## 4H-silicon carbide (P6₃mc, No. 186), Auᵢ, in the lowest-lying minimum on its diffusion path
PBEsol results
remark: a rival form or path lies close; not checked against measurements
lowest principal value of the elastic dipole (positive if it expands the crystal) (charge +1, Fermi level at the valence band top): 20.6 eV
middle principal value of the elastic dipole (positive if it expands the crystal) (charge +1, Fermi level at the valence band top): 27.6 eV
highest principal value of the elastic dipole (positive if it expands the crystal) (charge +1, Fermi level at the valence band top): 38.6 eV

## theta-alumina, Mg_Al-Hᵢ complex, most stable geometry for each charge state
HSE06 results
remark: the supercell may bias an open shell's anisotropy; not checked against measurements
lowest principal value of the elastic dipole (positive if it expands the crystal) (charge +1, Fermi level at the valence band top): 3.3 eV
middle principal value of the elastic dipole (positive if it expands the crystal) (charge +1, Fermi level at the valence band top): 11.5 eV
highest principal value of the elastic dipole (positive if it expands the crystal) (charge +1, Fermi level at the valence band top): 15.0 eV

## bixbyite In2O3 (Ia-3), interstitial Ar, in the lowest form on its migration path
HSE06 results
remark: not checked against measurements
lowest principal value of the elastic dipole (positive if it expands the crystal) (charge 0): 11.4 eV
middle principal value of the elastic dipole (positive if it expands the crystal) (charge 0): 29.1 eV
highest principal value of the elastic dipole (positive if it expands the crystal) (charge 0): 29.1 eV

## magnesium oxide, F_O-Va_Mg complex, most stable geometry for each charge state
HSEsol results
remark: the supercell may bias an open shell's anisotropy; not checked against measurements
lowest principal value of the elastic dipole (positive if it expands the crystal) (charge 0): -1.0 eV
middle principal value of the elastic dipole (positive if it expands the crystal) (charge 0): 3.1 eV
highest principal value of the elastic dipole (positive if it expands the crystal) (charge 0): 3.1 eV

## silicon, B_Si-Va_Si complex, most stable geometry for each charge state
DD-r²SCAN results
lowest principal value of the elastic dipole (positive if it expands the crystal) (charge 0): -25.0 eV
middle principal value of the elastic dipole (positive if it expands the crystal) (charge 0): -9.8 eV
highest principal value of the elastic dipole (positive if it expands the crystal) (charge 0): -5.2 eV

## titanium nitride, In_Ti-Va_Ti complex, in the lowest-lying minimum on its diffusion path
PBEsol results
remark: a rival form or path lies close; not checked against measurements
lowest principal value of the elastic dipole (positive if it expands the crystal): 6.1 eV
middle principal value of the elastic dipole (positive if it expands the crystal): 6.3 eV
highest principal value of the elastic dipole (positive if it expands the crystal): 9.1 eV

## monoclinic hafnium oxide, Au_Hf, most stable geometry for each charge state
HSEsol results
remark: not checked against measurements
lowest principal value of the elastic dipole (positive if it expands the crystal) (charge +1, Fermi level at the valence band top): -10.3 eV
middle principal value of the elastic dipole (positive if it expands the crystal) (charge +1, Fermi level at the valence band top): -0.1 eV
highest principal value of the elastic dipole (positive if it expands the crystal) (charge +1, Fermi level at the valence band top): 7.5 eV

## IGZO (P2/m, No. 10), Brᵢ, ordered cations, minimum-energy point on the diffusion path
HSE06 results
remark: a rival form or path lies close; not checked against measurements
lowest principal value of the elastic dipole (positive if it expands the crystal) (charge +1, Fermi level at the valence band top): 20.2 eV
middle principal value of the elastic dipole (positive if it expands the crystal) (charge +1, Fermi level at the valence band top): 30.2 eV
highest principal value of the elastic dipole (positive if it expands the crystal) (charge +1, Fermi level at the valence band top): 37.7 eV

## aluminum nitride, Mg_Al-Hᵢ complex, most stable geometry for each charge state
DD-r²SCAN results
remark: not checked against measurements
lowest principal value of the elastic dipole (positive if it expands the crystal) (charge +1, Fermi level at the valence band top): 6.7 eV
middle principal value of the elastic dipole (positive if it expands the crystal) (charge +1, Fermi level at the valence band top): 10.7 eV
highest principal value of the elastic dipole (positive if it expands the crystal) (charge +1, Fermi level at the valence band top): 13.0 eV

## cubic diamond (carbon), B_C-Va_C complex, most stable geometry for each charge state
r2SCAN results
lowest principal value of the elastic dipole (positive if it expands the crystal) (charge +1, Fermi level at the valence band top): 0.0 eV
middle principal value of the elastic dipole (positive if it expands the crystal) (charge +1, Fermi level at the valence band top): 6.9 eV
highest principal value of the elastic dipole (positive if it expands the crystal) (charge +1, Fermi level at the valence band top): 6.9 eV

## β-gallium oxide (C2/m, No. 12), Pt_Ga, most stable geometry for each charge state
HSE06 results
remark: not checked against measurements
lowest principal value of the elastic dipole (positive if it expands the crystal) (charge +1, Fermi level at the valence band top): 1.1 eV
middle principal value of the elastic dipole (positive if it expands the crystal) (charge +1, Fermi level at the valence band top): 3.6 eV
highest principal value of the elastic dipole (positive if it expands the crystal) (charge +1, Fermi level at the valence band top): 4.5 eV

## gallium nitride, Hᵢ-Hᵢ complex, most stable geometry for each charge state
DD-r²SCAN results
remark: not checked against measurements
lowest principal value of the elastic dipole (positive if it expands the crystal) (charge 0): 5.3 eV
middle principal value of the elastic dipole (positive if it expands the crystal) (charge 0): 6.8 eV
highest principal value of the elastic dipole (positive if it expands the crystal) (charge 0): 6.8 eV